Computed values

Within LDA, the Sc_Y defect (next to 2 P, 1 S and 3 Se) in Y₈P₃Se₄S (R3̄m, rhombohedral) (on 1 of 16 sublattice sites) is found to have a D(E) averaged from about 0.4 eV below to about 0.4 eV above EF of 0.360 states/eV per atom. The Taᵢ⁰ defect in TaTi₅C₅ (P1̄, triclinic) (periodic cell with 33 atoms) was studied in HSE06, where its D(E) averaged from about 0.4 eV below to about 0.4 eV above EF equals 0.234 states/eV per atom. Within TM, Ge₃Si₈C (Cm, monoclinic) is found to have a D(E) averaged from about 0.4 eV below to about 0.4 eV above EF of 0.077 states/eV per atom. Ru3Rh2CoAl6 (Immm) was studied in MS0, where its D(E) averaged from about 0.4 eV below to about 0.4 eV above EF equals 0.299 states/eV per atom.